Computed values

When orthorhombic Fe₅B₆ (Cmmm) is calculated with r2SCAN, the total magnetic moment per atom is 0.83 Bohr magnetons per atom.